Task: estimate the rev-vdW-DF2 result for the band of the antisymmetric Si-C stretch of CH3 bonded to Si (mixed with the rock of CH3 bonded to Si; motion of the slab's own bonds; the lower in wavenumber of 2 such; one mode per cell) at the reacting site after the step N-H* + SiMe3(NMe2) → N-SiMe3* + HNMe2 on (101) facet of SiO2 (α-cristobalite) terminated by NH2 at an areal density of 4.9 nm⁻² (in-plane cell area of 1.6 nm²) (remark: not checked against measurements; one of several forms of this termination; the product may have lower forms; less sure, as it couples to atoms that were held).
Answer: integrated IR absorption intensity per cell, polarised along the surface normal 0.2 km/mol